First-principles data

## orthorhombic La2PtCuGe4 (Amm2)
PBEsol results
V/N: 20.1 Å³/atom

## monoclinic HfTiMoSi6 (P2), Ag incorporated on the Ti sublattice, substituted fraction x = 1/4
r2SCAN results
density of states within about 0.4 eV of the Fermi energy: 0.297 states/eV per atom

## orthorhombic TiRhSi (Pnma), (100) face, slab thickness = 9.3 Å
r2SCAN+SOC results
density of states within about 0.2 eV of the Fermi energy: 0.622 states/eV per atom

## monoclinic BaMoO4 (P21/m), (100) face, slab thickness = 13.8 Å
HSE06 results
E_vac − E_VBM: 7.18 eV

## orthorhombic AgInBi (Immm), (100) face, slab thickness = 8.3 Å
MS1 results
remark: doubtful
density of states within about 0.2 eV of the Fermi energy: 0.418 states/eV per atom

## tetragonal Ti2Ir2NiCuAl2 (P-4m2), neutral Ti-on-Cu antisite defect, 32 atoms/cell
r2SCAN results
average outward displacement of the defect's nearest neighbors: 0.042 Å
maximum host-atom displacement Δr_max: 0.065 Å

## tetragonal Mn2Fe4Ga2C (P4/mmm)
PBEsol+DMFT results
largest local d moment surviving at long times in the paramagnet: 2.168 μB
maximum short-time (τ = 0) d-shell moment: 2.778 μB

## Cu2CdSnS3Se (Cm), neutral Sn-on-S antisite (site 1 of 2), 32-atom cell, from the pure elements
LDA results
remark: doubtful: it includes the strain energy of another functional's geometry
E_form: 2.38 eV

## TaRuCu2 (I4/mmm), Mo substituting for Ru, 1 in 9
r2SCAN results
lattice parameter a: 3.643 Å
c: 8.186 Å
mean distance between the dopant and its 12 nearest neighbours: 2.696 Å
volume change per atom: 0.452 %

## tetragonal Ca2Pt2Pd2P3 (I-4m2), (100) face, slab thickness = 6.1 Å
r2SCAN results
calculated bandgap energy: 0.00 eV

## BaLa2Zn3 (P4/mmm), neutral Zn vacancy (13-fold site), 24-atom cell
HISS results
density of states within about 0.4 eV of the Fermi energy: 0.724 states/eV per atom

## LaAg4Al2 (I4/mmm), (100) surface, 7.0 Å film
r2SCAN results
WF: 3.86 eV

## trigonal InAlAsSb (P3m1), neutral Al-on-Sb antisite defect, 36 atoms/cell
BEEF-vdW results
remark: doubtful
total magnetization of the cell: 0.253 μB
maximum atom-resolved spin moment: 0.019 μB

## monoclinic In3N2P (Cc), neutral N-on-P antisite defect, 36-atom supercell, referenced to the pure elements
PBEsol results
E_form: 0.50 eV

## monoclinic ZrPd6Au2 (C2/m), neutral Pd-site vacancy (next to 4 Au, 5 Pd and 3 Zr), 36-atom supercell, referenced to the pure elements
HSE06 results
remark: doubtful: it includes the strain energy of another functional's geometry
E_form: 1.82 eV

## tetragonal HfTi3In2Al2 (I4mm)
r2SCAN+rVV10+SOC results
density of states within about 0.4 eV of the Fermi energy: 0.706 states/eV per atom
alloy formation enthalpy from the P4/mmm parent compounds Ti2InAl and Hf2InAl: 4.069 meV atom⁻¹

## tetragonal MgHg2ZnTe4 (P-4m2)
r2SCAN results
V/N: 33.2 Å³/atom

## orthorhombic Cs2PdH2 (Pnnm), (001) face, slab thickness = 8.1 Å
HSE06 results
electron affinity χ: 1.13 eV

## tetragonal Ti2PdSi2 (P4/mbm), (100) face, slab thickness = 12.4 Å
HSE06 results
remark: doubtful: it includes the strain energy of another functional's geometry
specific surface energy: 2.22 J/m²

## AlCu, film with its surfaces parallel to the (010) planes, ~8 Å thick, indexed on the ordered crystal's axes, outermost Al replaced by In
HISS results
WF: 4.35 eV

## TiSnSe4 (P-3m1), Sb substituting for Sn, 1 in 6
r2SCAN+D3(BJ) results
lattice parameter a: 3.700 Å
c: 24.56 Å
mean distance between the dopant and its 6 nearest neighbours: 2.717 Å
volume change per atom: 0.266 %

## tetragonal Zr2TiGa2 (P4/mbm), (101) face, slab thickness = 11.6 Å
HSE06 results
magnetization M: 0.44 μ_B/atom

## monoclinic Sc6O5 (C2/m)
r2SCAN results
density of states within about 0.4 eV of the Fermi energy: 0.486 states/eV per atom

## orthorhombic Sr4Ag2Cu2Bi3As (Imm2)
r2SCAN results
calculated bandgap energy: 0.00 eV